DFT results

gaseous CoF2(OH) (name: difluoro(hydroxo)cobalt) was studied in ωB97X-D3(BJ), where its Co Hirshfeld charge equals 0.65 e, its q<sub>Hirshfeld</sub> per F atom equals -0.26 e, its Hirshfeld (stockholder) charge of coordinated OH equals -0.12 e, its Hirshfeld spin population on the Co atom equals 3.07, its Hirshfeld spin population on each F atom equals 0.26 and its Hirshfeld spin population of the OH ligand equals 0.40.
Within ωB97X-D3(BJ), gaseous Co(CO)4⁻ (singlet, anion of: tetracarbonylcobalt) is found to have a Co Hirshfeld charge of -0.20 e and a charge per CO ligand (Hirshfeld) of -0.20 e.
gaseous CoCl2(NHMe2) (name: dichloro(dimethylamine)cobalt) was studied in ωB97X-D3(BJ), where its Co Hirshfeld charge equals 0.34 e, its q<sub>Hirshfeld</sub> per Cl atom equals -0.32 e, its Hirshfeld charge on the dimethylamine ligand equals 0.30 e, its Hirshfeld spin population on the Co atom equals 2.68, its Hirshfeld spin population on each Cl atom equals 0.11 and its Hirshfeld spin population on the dimethylamine ligand equals 0.09.
Within ωB97X-D3(BJ), gaseous CoF⁻ (quartet, anion of: cobalt monofluoride) is found to have a Co Hirshfeld charge of -0.55 e, a F Hirshfeld charge of -0.45 e, a Hirshfeld spin population on the Co atom of 2.91 and a Hirshfeld spin population on the F atom of 0.09.
gaseous Co(CO)2(NO) (name: dicarbonyl(nitrosyl)cobalt) was studied in ωB97X-D3(BJ), where its Co Hirshfeld charge equals 0.11 e, its charge per CO ligand (Hirshfeld) equals 0.02 e and its Hirshfeld charge on the nitrosyl ligand equals -0.16 e.
gaseous Co(OAc)2 (name: bis(acetato)cobalt) was studied in ωB97X-D3(BJ), where its Co Hirshfeld charge equals 0.50 e, its Hirshfeld charge on each acetato ligand equals -0.25 e, its Hirshfeld spin population on the Co atom equals 2.71 and its Hirshfeld spin population on each acetato ligand equals 0.14.
gaseous CoCl(NH2)⁺ (quintet, cation of: amidochlorocobalt) was studied in ωB97X-D3(BJ) (remark: a ground state's spin is unsure), where its Co Hirshfeld charge equals 0.73 e, its Cl Hirshfeld charge equals -0.06 e, its stockholder (Hirshfeld) charge on the amido ligand equals 0.33 e, its Hirshfeld spin population on the Co atom equals 2.87, its Hirshfeld spin population on the Cl atom equals 0.28 and its Hirshfeld spin population of the amido group equals 0.85.
Within ωB97X-D3(BJ), gaseous Co(SiH3)(CO)⁻ (doublet, anion of: carbonyl(silyl)cobalt) is found to have a Co Hirshfeld charge of -0.18 e, a q<sub>Hirshfeld</sub>(SiH3) of -0.46 e, a Hirshfeld partial charge on the carbonyl (CO) ligand of -0.35 e, a Hirshfeld spin population on the Co atom of 1.34, a Hirshfeld ρ<sub>spin</sub>(SiH₃) of 0.00 and an unpaired spin population on the carbon monoxide ligand from Hirshfeld analysis of -0.34.
gaseous CoCp(CO) (name: carbonyl(cyclopentadienyl)cobalt) was studied in ωB97X-D3(BJ), where its Co Hirshfeld charge equals 0.15 e, its Cp ligand charge (Hirshfeld) equals -0.13 e, its Hirshfeld partial charge on the carbonyl (CO) ligand equals -0.02 e, its Hirshfeld spin population on the Co atom equals 1.88, its cyclopentadienyl ligand spin population from Hirshfeld analysis equals 0.14 and its unpaired spin population on the carbon monoxide ligand from Hirshfeld analysis equals -0.02.
Within ωB97X-D3(BJ), gaseous Co(CO)2(NO)(N2)⁺ (doublet, cation of: dicarbonyl(dinitrogen)(nitrosyl)cobalt) is found to have a Co Hirshfeld charge of 0.24 e, a charge per CO ligand (Hirshfeld) of 0.18 e, a Hirshfeld charge on the nitrosyl ligand of 0.20 e, a Hirshfeld charge on the dinitrogen ligand of 0.20 e, a Hirshfeld spin population on the Co atom of 1.75 and a Hirshfeld spin density on each carbonyl ligand of 0.01.
Within ωB97X-D3(BJ), gaseous Co(OAc) (name: (acetato)cobalt) is found to have a Co Hirshfeld charge of 0.34 e, a Hirshfeld charge on the acetato ligand of -0.34 e, a Hirshfeld spin population on the Co atom of 1.94 and a Hirshfeld spin population on the acetato ligand of 0.06.
Within ωB97X-D3(BJ), gaseous CoI(CO)3 (name: tricarbonyliodocobalt) (remark: a ground state's spin is unsure) is found to have a Co Hirshfeld charge of 0.04 e, an I Hirshfeld charge of -0.27 e, a charge per CO ligand (Hirshfeld) of 0.08 e, a Hirshfeld spin population on the Co atom of 1.83, a Hirshfeld spin population on the I atom of 0.16 and a Hirshfeld spin density on each carbonyl ligand of 0.00.
Within ωB97X-D3(BJ), gaseous Co(PF3)3 (name: tris(trifluorophosphine)cobalt) is found to have a Co Hirshfeld charge of -0.11 e, a Hirshfeld charge on each trifluorophosphine ligand of 0.04 e, a Hirshfeld spin population on the Co atom of 1.10 and a Hirshfeld spin population on each trifluorophosphine ligand of -0.03.
gaseous Co(O)H2⁻ (triplet, anion of: dihydridooxocobalt) was studied in ωB97X-D3(BJ) (remark: a ground state's spin is unsure), where its Co Hirshfeld charge equals -0.09 e, its O Hirshfeld charge equals -0.55 e, its lowest Hirshfeld (stockholder) charge at any one hydrogen centre equals -0.24 e, its max. Hirshfeld charge on one H atom equals -0.12 e, its Hirshfeld spin population on the Co atom equals 1.77 and its Hirshfeld spin population on the O atom equals 0.28.
gaseous CoS2⁻ (quintet, anion of: cobalt disulfide) was studied in ωB97X-D3(BJ) (remark: a ground state's spin is unsure), where its Co Hirshfeld charge equals 0.15 e, its q<sub>Hirshfeld</sub> per S atom equals -0.58 e, its Hirshfeld spin population on the Co atom equals 2.77 and its Hirshfeld spin population on each S atom equals 0.62.
gaseous CoI(CO)⁻ (doublet, anion of: carbonyliodocobalt) was studied in ωB97X-D3(BJ), where its Co Hirshfeld charge equals -0.18 e, its I Hirshfeld charge equals -0.47 e, its Hirshfeld partial charge on the carbonyl (CO) ligand equals -0.35 e, its Hirshfeld spin population on the Co atom equals 1.30, its Hirshfeld spin population on the I atom equals 0.01 and its unpaired spin population on the carbon monoxide ligand from Hirshfeld analysis equals -0.31.
gaseous Co(CO)(NO)(NCMe)⁻ (doublet, anion of: (acetonitrile)(carbonyl)(nitrosyl)cobalt) was studied in ωB97X-D3(BJ) (remark: the ion is at best metastable), where its Co Hirshfeld charge equals -0.15 e, its Hirshfeld partial charge on the carbonyl (CO) ligand equals -0.38 e, its Hirshfeld charge on the nitrosyl ligand equals -0.46 e, its Hirshfeld charge on the acetonitrile ligand equals 0.00 e, its Hirshfeld spin population on the Co atom equals -0.92 and its unpaired spin population on the carbon monoxide ligand from Hirshfeld analysis equals 0.38.
gaseous Co(O2CH) (name: (formato)cobalt) was studied in ωB97X-D3(BJ), where its Co Hirshfeld charge equals 0.36 e, its Hirshfeld charge on the formato ligand equals -0.36 e, its Hirshfeld spin population on the Co atom equals 1.94 and its Hirshfeld spin population on the formato ligand equals 0.06.
Within ωB97X-D3(BJ), gaseous CoMe(CO)4 (name: tetracarbonyl(methyl)cobalt) is found to have a Co Hirshfeld charge of -0.04 e, a q<sub>Hirshfeld</sub>(CH₃) of -0.08 e, a minimum Hirshfeld charge on a single CO ligand of 0.02 e and a most positive carbonyl ligand charge (Hirshfeld) of 0.05 e.
gaseous Co(NH2)2 (name: diamidocobalt) was studied in ωB97X-D3(BJ), where its Co Hirshfeld charge equals 0.47 e, its stockholder (Hirshfeld) charge on each amido group equals -0.23 e, its Hirshfeld spin population on the Co atom equals 2.68 and its sum of Hirshfeld atomic spin populations within each NH2 ligand equals 0.16.
Within ωB97X-D3(BJ), gaseous Co(SiH3)(CO)2 (name: dicarbonyl(silyl)cobalt) (remark: a ground state's spin is unsure) is found to have a Co Hirshfeld charge of 0.12 e, a q<sub>Hirshfeld</sub>(SiH3) of -0.24 e, a minimum Hirshfeld charge on a single CO ligand of 0.05 e, a most positive carbonyl ligand charge (Hirshfeld) of 0.06 e, a Hirshfeld spin population on the Co atom of 1.96 and a Hirshfeld ρ<sub>spin</sub>(SiH₃) of 0.04.
gaseous CoH(CO)⁻ (doublet, anion of: carbonylhydridocobalt) was studied in ωB97X-D3(BJ), where its Co Hirshfeld charge equals -0.30 e, its H Hirshfeld charge equals -0.28 e, its Hirshfeld partial charge on the carbonyl (CO) ligand equals -0.42 e, its Hirshfeld spin population on the Co atom equals 1.43, its Hirshfeld spin population on the H atom equals 0.00 and its unpaired spin population on the carbon monoxide ligand from Hirshfeld analysis equals -0.43.
Within ωB97X-D3(BJ), gaseous Co(EtCp)2⁺ (singlet, cation of: bis(ethylcyclopentadienyl)cobalt) is found to have a Co Hirshfeld charge of 0.17 e and a Hirshfeld charge on each ethylcyclopentadienyl ligand of 0.41 e.
gaseous CoO(OH)2⁻ (quintet, anion of: dihydroxooxocobalt) was studied in ωB97X-D3(BJ), where its Co Hirshfeld charge equals 0.28 e, its Hirshfeld charge of the lone O atom attached to the central Co atom equals -0.54 e, its Hirshfeld charge per hydroxo ligand equals -0.37 e, its Hirshfeld spin population on the Co atom equals 2.86, its Hirshfeld spin population on the terminal O atom bonded to the central Co equals 0.79 and its Hirshfeld spin population on each OH ligand equals 0.18.
gaseous CoCp(CO)(N2)⁻ (doublet, anion of: carbonyl(cyclopentadienyl)(dinitrogen)cobalt) was studied in ωB97X-D3(BJ) (remark: the ion is at best metastable), where its Co Hirshfeld charge equals -0.04 e, its Cp ligand charge (Hirshfeld) equals -0.49 e, its Hirshfeld partial charge on the carbonyl (CO) ligand equals -0.31 e, its Hirshfeld charge on the dinitrogen ligand equals -0.16 e, its Hirshfeld spin population on the Co atom equals 1.38 and its cyclopentadienyl ligand spin population from Hirshfeld analysis equals 0.12.
Within ωB97X-D3(BJ), gaseous CoF(OH)⁻ (triplet, anion of: fluoro(hydroxo)cobalt) is found to have a Co Hirshfeld charge of -0.14 e, a F Hirshfeld charge of -0.44 e, a Hirshfeld (stockholder) charge of coordinated OH of -0.42 e, a Hirshfeld spin population on the Co atom of 1.91, a Hirshfeld spin population on the F atom of 0.04 and a Hirshfeld spin population of the OH ligand of 0.04.
Within ωB97X-D3(BJ), gaseous CoI(CO)2⁺ (quartet, cation of: dicarbonyliodocobalt) (remark: a ground state's spin is unsure) is found to have a Co Hirshfeld charge of 0.35 e, an I Hirshfeld charge of 0.15 e, a charge per CO ligand (Hirshfeld) of 0.25 e, a Hirshfeld spin population on the Co atom of 2.33, a Hirshfeld spin population on the I atom of 0.59 and a Hirshfeld spin density on each carbonyl ligand of 0.04.
Within ωB97X-D3(BJ), gaseous CoCp(NH3)⁻ (quartet, in loosely held pieces, anion of: ammine(cyclopentadienyl)cobalt) (remark: a structure keeps a stray imaginary mode; the ion is at best metastable) is found to have a Co Hirshfeld charge of -0.38 e and a Hirshfeld spin population on the Co atom of 2.84.
Within ωB97X-D3(BJ), gaseous Co(CO)2(NO)(NCMe)⁺ (doublet, cation of: (acetonitrile)dicarbonyl(nitrosyl)cobalt) is found to have a Co Hirshfeld charge of 0.21 e, a charge per CO ligand (Hirshfeld) of 0.17 e, a Hirshfeld charge on the nitrosyl ligand of 0.14 e, a Hirshfeld charge on the acetonitrile ligand of 0.31 e, a Hirshfeld spin population on the Co atom of 1.76 and a Hirshfeld spin density on each carbonyl ligand of 0.01.
gaseous Co(O2CH)2 (name: bis(formato)cobalt) was studied in ωB97X-D3(BJ), where its Co Hirshfeld charge equals 0.55 e, its Hirshfeld charge on each formato ligand equals -0.28 e, its Hirshfeld spin population on the Co atom equals 2.72 and its Hirshfeld spin population on each formato ligand equals 0.14.
Within ωB97X-D3(BJ), gaseous CoH(CO)⁺ (quartet, cation of: carbonylhydridocobalt) (remark: a ground state's spin is unsure) is found to have a Co Hirshfeld charge of 0.72 e, a H Hirshfeld charge of -0.03 e, a Hirshfeld partial charge on the carbonyl (CO) ligand of 0.31 e, a Hirshfeld spin population on the Co atom of 2.79, a Hirshfeld spin population on the H atom of 0.16 and an unpaired spin population on the carbon monoxide ligand from Hirshfeld analysis of 0.05.